Crystal & Symmetry & Case & Functional & Remark & Result \\
\hline
indium(II) selenide & - & two-dimensional (2D) nanosheet & GGA-PBE & - & EA 3.79 eV \\
SnSi4C5 & I-4 & - & GGA-PBEsol & - & atomic volume 11.3 A^3/atom \\
TiVO4 & Imm2 & - & r2SCAN+D3(BJ)-ATM & doubtful: it includes the strain energy of another functional's geometry & energy relative to the I-4m2 phase -14.52 meV per atom \\
Ca2FeSbO6 & P21/m & - & GGA-PBEsol & not the ground state & density of states N(E) averaged over approximately E_F ± 0.4 eV 0.165 states/eV per atom; spin polarisation in the vicinity of the Fermi level -41.52 %; largest atomic spin magnetic moment 3.688 μB \\
Pb2TiSnO6 & Pmm2 & - & GGA-PBEsol & - & mass density 8.534 g/cm3; average distance from each atom to its closest neighbor 2.047 Å; lattice parameter a 3.998 Å; unit-cell edge length b 7.930 Å; unit cell dimension c 4.154 Å; mean bond length between the Pb site and its 12 nearest neighbours 2.880 Å \\
InAl5N6 & P3m1 & - & MACE-MPA-0 (machine-learned potential) & - & E_form -1.15 eV per atom \\
In6P5As & C222 & +2.4% biaxial strain in the (001) plane & HSE06@PBE & - & calculated E_g^dir 0.759 eV \\
Zn2SnGeO6 & C2/m & uniaxially strained by +2% along [001] & PET-MAD-S 1.6 (machine-learned potential) & - & atomic volume 11.5 A^3/atom \\